Compound & Space group & System & Functional & Remark & Result \\
\hline
Ti6Ga2BC & Fm-3m & - & PET-MAD-S 1.6 (machine-learned potential) & - & average volume per atom 14.7 Å3/atom \\
LiIr2Zr & P4/mmm, No. 123 & - & MACE-MPA-0 (machine-learned potential) & - & elastic stiffness constant C44 83.23 GPa; isotropic Poisson ratio (VRH) 0.300; polycrystalline longitudinal sound velocity 4.570 km/s; polycrystalline transverse sound velocity 2.441 km/s; Debye temperature derived from elastic moduli 326.4 K \\
Ti3Mo2 & R-3m & +1% biaxial strain in the (0001) plane & HISS & - & density of states N(E) averaged over approximately EF ± 0.2 eV 0.595 states/eV per atom; strain energy 4.033 meV/atom; average in-plane stress (tensile positive) 3.684 GPa \\
Al2In3P3As2 & R3m, No. 160 & at 1.5 GPa & DFT-PBEsol & without LO-TO splitting & highest Γ-point phonon frequency 440 cm^-1 \\
BaSrZr2O6 & R3 & - & MACE-MPA-0 (machine-learned potential) & - & formation energy from the elements -3.33 eV/atom \\
WVP2 & P-3m1, No. 164 & - & hybrid DFT (HSE06) & - & density of states N(E) averaged over approximately EF ± 0.4 eV 0.324 states/eV per atom \\
ZnMgS2 & I-42d, No. 122 & +1% uniaxial strain along [110] & MS1 & - & average volume per atom 21.4 Å3/atom \\
SBr & Aea2, No. 41 & - & HSE06+BSE & - & binding energy E_bind of the lowest momentum-direct exciton 1.774 eV; E_opt (first bright exciton) 2.565 eV \\